orthorhombic indium monosulfide in No. 58, under biaxial strain of -1% in the (100) plane
functional: r²SCAN+rVV10
theoretical bandgap energy: 1.55 eV
expt.: unstrained InS (β, orthorhombic, Pnnm): band gap 2.07 eV (indirect)

orthorhombic RhAsO4 in No. 65
functional: DFT-PBEsol
density of states N(E) averaged over approximately EF ± 0.2 eV: 0.199 states/eV per atom
isotropically averaged Drude plasma energy: 1.680 eV
(ρλ)_avg over directions: 50.80 10⁻¹⁶ Ω m²

monoclinic Mg2CdSc6In3 in No. 12
functional: SOGGA11
atomic volume: 23.9 Å3/atom

ScPdCoGa in F-43m
functional: DFT-PBEsol
remark: not the ground state
magnetic moment per atom: 0.20 μB/atom

tetragonal Rh2AuGe in No. 123
functional: MS-B86bl
remark: doubtful: it includes the strain energy of another functional's geometry
E_f: -0.14 eV atom⁻¹

rhombohedral In2Al5P7 in No. 160
functional: DFT-PBEsol
orientationally averaged refractive index in the long-wavelength limit: 2.989

rhombohedral Cd6MgTe7 in No. 160
functional: DFT-PBEsol
E_f: -0.44 eV atom⁻¹

cubic YPtPdIn in No. 216
functional: DFT-PBEsol
E_f: -0.89 eV atom⁻¹

BeCd4S2Se3 in R3m
functional: DFT-PBEsol
lowest ω_opt(Γ) (< 0 if imaginary): 24.61 cm-1

tetragonal RbKAgNbO4 in No. 82
functional: MACE-MPA-0 (machine-learned potential)
elastic stiffness constant C44: 15.27 GPa
maximum phonon frequency at Γ (simulation cell): 748.4 cm-1
polycrystalline Poisson's ratio ν (Hill average): 0.368
polycrystalline longitudinal sound velocity: 3.688 km/s
speed of sound (shear waves, polycrystal): 1.683 km/s
Debye temperature from elastic constants: 203.8 K

monoclinic TiHf2NbC2 in No. 6
functional: DFT-PBEsol
density of states N(E) averaged over approximately EF ± 0.2 eV: 0.586 states/eV per atom
G_Hill: 66.20 GPa
Young's modulus E in the Hill approximation: 174.9 GPa
isotropically averaged Drude plasma energy: 3.680 eV
(ρλ)_avg over directions: 13.56 10⁻¹⁶ Ω m²
polycrystalline Poisson's ratio ν (Hill average): 0.321

orthorhombic Ti3MoSi2 in No. 42, +2% uniaxial deformation along [010], cell otherwise fixed
functional: DFT-PBEsol
lowest ω_opt(Γ) (< 0 if imaginary): 160.5 cm-1

monoclinic SnPt2Se6 in No. 12
functional: optB88-vdW
remark: doubtful: the gap is so narrow that the bands may be inverted
effective mass of electrons: 0.38 m0

tetragonal ordered Ga0.2Al0.8As0.8P0.2 in No. 119
functional: DFT-PBEsol
speed of sound (shear waves, polycrystal): 3.309 km/s
Debye temperature from elastic constants: 389.0 K

BaCa2S3 in Immm
functional: HSEsol
remark: without LO-TO splitting
highest-frequency Γ mode without LO–TO splitting: 259 cm-1

orthorhombic bromine pentafluoride in No. 36, at 1.5 gigapascals
functional: HSE06+D3(BJ)
atomic volume: 14.1 Å3/atom

orthorhombic Be2C3 in No. 58, [010] axis strained uniaxially by +2.4%
functional: DFT-r2SCAN
atomic volume: 8.3 Å3/atom

monoclinic Ba6Se3TeS2 in No. 12
functional: r²SCAN+D4
atomic volume: 36.4 Å3/atom

triclinic Li2ZnGeTe2Se2 in No. 1
functional: PET-MAD-S 1.6 (machine-learned potential)
lowest ω_opt(Γ) (< 0 if imaginary): 52.18 cm-1

rhombohedral aluminium sulfide in No. 148
functional: DFT-r2SCAN
atomic volume: 17.6 Å3/atom

cubic Zn2PbO4 in No. 227
functional: DFT-HSE06
compression modulus: 156 GPa

orthorhombic MgZr3N in No. 47, under biaxial strain of -1.2% in the (100) plane
functional: DFT-HSE06
lowest ω_opt(Γ) (< 0 if imaginary): 152.9 cm-1

tetragonal BaPdZn3 in No. 107
functional: r²SCAN-L
density of states N(E) averaged over approximately EF ± 0.2 eV: 0.539 states/eV per atom

Bi3SbS3Te3 in Pm, -2.4% uniaxial strain along [010]
functional: r²SCAN+D3(BJ)
remark: without LO-TO splitting
highest-frequency Γ mode without LO–TO splitting: 241 cm-1